{"compound": "Rb2Eu(CO3)2", "space_group": "R-3m", "method": "DFT (r2SCAN)", "μ_Eu [Bohr magnetons]": 6.74}
{"compound": "Rb₂Np₂Se₅ (rubidium neptunium selenide)", "space_group": "Cmce, No. 64", "method": "r2SCAN+rVV10", "μ_Np [Bohr magnetons]": 3.14}